r2SCAN+rVV10 run on single Zr adatom on the Au(111) surface (remark: the adatom is metastable, as it's lower once it enters or rearranges the surface) finished: nearest-neighbor Au distance at the lowest-energy site = 2.55 Å, height above the topmost atom of the clean surface at the most stable adsorption site = 1.67 Å, Bader charge in the ground-state adsorption site = 1.60 e, adatom local spin magnetic moment, magnitude, by Hirshfeld analysis at the energetically most favourable site = 0.00 μ_B